Computed values

With HSE06, we obtain for Ni replacing Ru (Ni_Ru) in La5Ru2Au [Fmmm] (substituted fraction x = 1/8) a density of states within about 0.4 eV of the Fermi level of 0.796 states/eV per atom.
Calculations on an atomically thin sheet of MgSn3O4 with PBEsol yield a lattice constant a of 3.852 Å, a mean distance to the nearest neighbour of 2.138 Å, a height between the outermost atoms of 6.982 Å and a mean distance from Mg to its 4 nearest neighbours of 1.969 Å.
With r²SCAN, we obtain for Y replacing Ca (Y_Ca) (18-fold site) in Ca3Mg7In4 [P-1] (substituted fraction x = 1/6) a substitution energy of -0.15 eV.
Calculations on Ti substituting for Lu in LuO2 [C2/m] (1 in 8) with HSE06 (remark: doubtful: it includes the strain energy of another functional's geometry) yield a substitution energy of 3.20 eV.